Computed values

## elementary step CH3OH* → CH2OH* + H* on EtCp-covered Ir(111) (1.9 EtCp nm⁻²), supercell area of 1.61 nm²
optB88-vdW//rev-vdW-DF2 results
remark: not checked against measurements
ΔrE for separately adsorbed species: 0.06 eV

## the reaction CH3NH2* → CH2NH2* + H* on Pt(111)
RPBE//rev-vdW-DF2 results
remark: not checked against measurements
ΔrE for separately adsorbed species: 0.17 eV

## diamond(100)-(2×1):H, one H on each dimer atom, etch step (*C)2(*CH)CH → the surface without it + CH2(g) (CH2 leaving, with its neighbour's H), 1.01 nm² supercell
ωB97M-V//r²SCAN+rVV10 results
remark: not checked against measurements
ΔE_rxn (separated products, best site found): 11.47 eV

## reaction Al(N(CH3)2)* → Al* + N(CH3)2* on Al/Cu-terminated θ-CuAl2(101)
optB88-vdW//rev-vdW-DF2 results
remark: this method puts whole depositions too far uphill
ΔrE for separately adsorbed species: -0.01 eV

## the reaction Ta(NH2)Cp2* → TaCp2* + NH2* on N-terminated ε-TaN(10-11)
r²SCAN+rVV10//rev-vdW-DF2 results
remark: this method puts whole depositions too far uphill
ΔrE for separately adsorbed species: -1.35 eV

## reaction SiH3CH3* → CH3* + SiH3* on Si-terminated CoSi2(111) precovered with 0.7 iPr-dad per nm², 1.49 nm² cell, iPr-dad: 1,4-diisopropyl-1,4-diazabutadiene
rev-vdW-DF2 results
remark: not checked against measurements
ΔrE for separately adsorbed species: -0.75 eV

## clean (110) surface of Ta, reaction SiH4 → SiH3* + H* (dissociative adsorption), 1.23 nm² supercell
r²SCAN+rVV10 results
remark: not checked against measurements; other bonds change too
reaction energy relative to the separated reactants: -4.36 eV

## the reaction CH3NH* → CH3N* + H* on Si-terminated HfSi(210) (axes b < c < a)
rev-vdW-DF2 results
remark: not checked against measurements
ΔrE for separately adsorbed species: -0.64 eV

## (101)-oriented α-cristobalite SiO2 with 4.9 single surface silanol groups per square nanometer, etch step (*O)2(*S)SiF + HF(g) + NH3(g) → (*O)2SiF2 + *SH + NH3(g) (HF breaking the Si-S back bond, with NH3 as the proton's relay; S in place of one of the site's O neighbours), cell area 1.63 nm²
HSE06-D3(BJ)//r²SCAN+rVV10 results
remark: not checked against measurements
ΣE(isolated products) − ΣE(isolated reactants): -0.01 eV
rxn energy (sep. reactants → sep. products, best site found): -0.05 eV
ΔE_rxn from isolated reactants to adsorbed products (before desorption): -0.76 eV
energy required to desorb the volatile reaction product: 0.75 eV

## the reaction SiH3SiH2SiH2* → SiH3SiH2* + SiH2* on Si/Ti-terminated Ti5Si3(0001)
optB88-vdW//rev-vdW-DF2 results
remark: not checked against measurements; the program warned about an electronic state; an adsorbate has partly split
ΔrE for separately adsorbed species: -0.90 eV

## elementary step HCOOH* → CHOH* + O* on C2H5-covered Ru(0001) with 4.9 preadsorbed C2H5 per nm², supercell area of 1.02 nm²
rev-vdW-DF2 results
remark: not checked against measurements; the layer rearranges into a higher form than its reference, and a lower one may exist; an adsorbed state may be short-lived; the layer has a lower arrangement that the search missed; the search may have missed a lower arrangement of the layer
ΔrE for separately adsorbed species: -0.36 eV

## slab of Si(111) whose top-layer atoms are each capped with one H, etch step (*Si)SiI3 + HI(g) → *SiH + SiI4(g) (HI breaking the last Si-Si back bond; once the site has reacted with 2 HI), cell area 1.15 nm²
rev-vdW-DF2//r²SCAN+rVV10 results
remark: not checked against measurements; may include the relief of strain in an etched pit; other bonds change too; the product probably lies well above its usual form
ΣE(isolated products) − ΣE(isolated reactants): -0.32 eV

## the reaction Al(C2H5)2(EtCp)* → Al(C2H5)(EtCp)* + C2H5* on Al/Ru-terminated RuAl(110)
RPBE//rev-vdW-DF2 results
remark: this method puts whole depositions too far uphill; an adsorbate's ring lies on the surface, and has nearly left its metal
ΔrE for separately adsorbed species: -0.42 eV

## hydroxylated m-ZrO2(001) slab carrying 7.5 bridging OH groups per square nanometre, reaction O-H* + Ti(NMe2)4 → O-Ti(NMe2)3* + HNMe2 (first ligand exchange), cell area 1.07 nm²
r²SCAN+rVV10 results
remark: not checked against measurements
final-state energy with the by-product desorbed, referenced to the isolated reactants: -1.33 eV
E_rxn at the preferred site among those considered (non-interacting reactants to non-interacting products): -2.18 eV
E(adsorbed products before desorption) − E(separated reactants): -1.79 eV
ΔE for desorption of the volatile product: 0.46 eV

## Si2H6* → SiH3SiH2* + H* on CoSi(100) (Co/Si-terminated) with 1.3 nm⁻² of preadsorbed N,N'-diisopropylacetamidinate, 1.56 nm² cell, iPr-amd: N,N'-diisopropylacetamidinate
r²SCAN+rVV10//rev-vdW-DF2 results
remark: not checked against measurements; it may split as it lands; the slab's lower magnetic state isn't used
ΔrE for separately adsorbed species: -0.81 eV

## Si0.5Ge0.5(100)-(2×1), with one Cl on each dimer atom, etch step (*Si)GeCl3 + Cl(g) → *Si• + GeCl4(g) (Cl• breaking the last Ge-Si back bond, from the Ge side; once the site has reacted with 2 Cl2), four-coordinate germanium site, initial bond distances 2.17, 2.17 and 2.17 Å to chlorine and 2.52 Å to silicon, 1.22 nm² cell
HSE06-D3(BJ)//r²SCAN+rVV10 results
remark: not checked against measurements; includes the strain of a crowded layer; its electronic state is in doubt; one random arrangement of the alloy; without the halogen atom's spin-orbit coupling
energy of reaction from the isolated reactants to the adsorbed products, without desorption: -3.56 eV

## (110)-oriented InP with a clean surface, etch step (*Cl)(*PCl)InCl2 → the surface without it + InCl3(g) (InCl3 leaving; once the site has reacted with 3 Cl2), 1.47 nm² supercell
RPBE//r²SCAN+rVV10 results
remark: not checked against measurements
reaction energy including product desorption: 0.56 eV
desorption energy of the gaseous reaction product: 0.56 eV

## a-Si3N4 with 4.3 NH2/nm² and 4.3 NH/nm², etch step (*N)SiF3 + HF(g) + HF(g) → *NH + HF(g) + SiF4(g) (HF breaking the last Si-N back bond, with a second HF as the proton's relay; once the site has reacted with 2 HF), Si site with initial Si-F bond lengths of 1.57, 1.58 and 1.59 Å and Si-N of 1.68 Å, cleavage of the 1.68 Å bond, 1.16 nm² surface cell
r²SCAN+rVV10 results
remark: not checked against measurements; one patch of a glass that a learned potential made; one site of one small amorphous model; the reference surface relaxed to a lower form; the surface is metastable, as it has a lower form
rxn energy (sep. reactants → sep. products, best site found): -0.77 eV

## the reaction SiCH3* → CH3* + Si* on Sc/Si-terminated ScSi(010) (axes c < a < b)
rev-vdW-DF2 results
remark: not checked against measurements
ΔrE for separately adsorbed species: -0.33 eV

## reaction SiH3CH3* → CH3* + SiH3* on Si-terminated PtSi(011) (axes b < a < c) precovered with 6.3 Cl per nm², supercell area of 1.58 nm²
optB88-vdW//rev-vdW-DF2 results
remark: not checked against measurements; the surface itself rearranges
ΔrE for separately adsorbed species: 0.35 eV

## dissociation of adsorbed CH2C(O)CHCC into CH2CCHCC* and O* on Al-terminated NiAl(100)
r²SCAN+rVV10//rev-vdW-DF2 results
remark: not checked against measurements
ΔrE for separately adsorbed species: -0.13 eV

## reaction Ni(CO)* → Ni* + CO* on Ni-terminated δ-Ni2Si(100) (axes b < a < c) precovered with 15.3 Si per nm², supercell area of 1.05 nm²
optB88-vdW//rev-vdW-DF2 results
remark: this method puts whole depositions too far uphill; the surface itself rearranges
ΔrE for separately adsorbed species: 0.73 eV

## HCOOH(ads) → HCOO(ads) + H(ads) on acetylacetonate-covered Rh(211) (1.7 ligands/nm²), 1.78 nm² cell, acac: acetylacetonate
optB88-vdW//rev-vdW-DF2 results
remark: not checked against measurements
ΔrE for separately adsorbed species: -0.88 eV

## dissociation of adsorbed SiHCl3 into adsorbed SiCl3 and H on the C-covered, Si-terminated Mo3Si(110) surface (8.9 C nm⁻²), supercell area of 1.35 nm²
RPBE//rev-vdW-DF2 results
remark: not checked against measurements; the surface itself rearranges; an adsorbed state may be short-lived; may include a further rebuilding of the surface
ΔrE for separately adsorbed species: -1.04 eV

## the reaction SiH2I2* → SiH2I* + I* on Si-terminated C54-TiSi2(111) precovered with 4.4 CH3CH(CH3)O per nm², 1.36 nm² cell
r²SCAN+rVV10//rev-vdW-DF2 results
remark: not checked against measurements; the surface itself rearranges; the layer rearranges into a lower form than its reference; an adsorbed state may be short-lived; the layer rearranges into a higher form than its reference, and a lower one may exist; the layer has a lower arrangement that the search missed; the search may have missed a lower arrangement of the layer
ΔrE for separately adsorbed species: 0.08 eV

## α-Al2O3(0001) bearing 15.3 bridging OH per nm² (hydroxylated), reaction O-H* + O-Al(iBu)2* → (O)2Al(iBu)* + isobutane (later ligand exchange; following O-H* + Al(iBu)3 → O-Al(iBu)2* + isobutane; the grafted Al is bonded to one O and one OH of the surface), cell area 1.37 nm²
rev-vdW-DF2//r²SCAN+rVV10 results
remark: not checked against measurements
reaction energy to the separated products: 0.24 eV
ΔEr (to separated products, best site found): -1.47 eV
reaction energy to the adsorbed products, before desorption: -0.13 eV
ΔE for desorption of the volatile product: 0.37 eV

## conversion of adsorbed AlI3 and adsorbed NiCl2 into adsorbed AlClI3 and adsorbed NiCl on Al-terminated Ni2Al3(10-11)
optB88-vdW//rev-vdW-DF2 results
remark: this method puts whole depositions too far uphill; an adsorbate has partly split
ΔrE for separately adsorbed species: 0.28 eV

## the reaction SiHCl3* → SiHCl2* + Cl* on Ni/Si-terminated NiSi(111) precovered with 7.8 Ni per nm², 1.16 nm² cell
optB88-vdW//rev-vdW-DF2 results
remark: not checked against measurements; an adsorbed state may be short-lived; it may split as it lands
ΔrE for separately adsorbed species: -1.12 eV

## amorphous hydrogenated silicon-rich nitride (SiN:H) with 13 atomic percent hydrogen (simulation cell Si52N56H16), reaction Si-Si + NH3 → Si-NH2 + H-Si of one molecule with one Si-Si bond, one 2.37 Å Si–Si bond chosen for a low-energy product, attacked Si bonded to 3 N and 1 Si, leaving Si bonded to 3 N and 1 Si at 98°, 98° and 117° to the bond
r²SCAN on r²SCAN+rVV10 geometries results
remark: the same calculation in r2SCAN+rVV10 missed its lab check on reaction energies; the glass is a bond-switching model
ΔE_rxn (vs. free molecule + empty glass, negative = favourable): -2.20 eV

## hydroxylated monoclinic HfO2(001), with 7.6 bridging OH per nm², reaction O-H* + O-SiH(NMe2)2* → (O)2SiH(NMe2)* + HNMe2 (later ligand exchange; following O-H* + SiH(NMe2)3 → O-SiH(NMe2)2* + HNMe2; the grafted Si is bonded to one O of the surface), 1.06 nm² cell
HSE06-D3(BJ)//r²SCAN+rVV10 results
remark: not checked against measurements
reaction energy to the separated products: 0.99 eV
ΔEr (to separated products, best site found): 0.09 eV

## the reaction HfH(Cp)* → Hf(Cp)* + H* on Hf/N-terminated HfN(100)
optB88-vdW//rev-vdW-DF2 results
remark: this method puts whole depositions too far uphill
ΔrE for separately adsorbed species: 0.80 eV

## otherwise clean Si(001)-2×1 with one C atom occupying the closest equivalent top site that is not bonded to the site, reaction SiH3* → SiH2* + H* (decomposition of an adsorbed fragment; the group's H moves to a surface Si atom that is three or more bonds from its site) at the two atoms of one dimer (Si-SiH3 and Si-H), 2.36 nm² supercell
HSE06-D3(BJ)//r²SCAN+rVV10 results
remark: not checked against measurements; a bare dimer is flat rather than buckled in some state
ΔrE: 0.61 eV
reaction energy for forming the product at the most favorable site found: -0.76 eV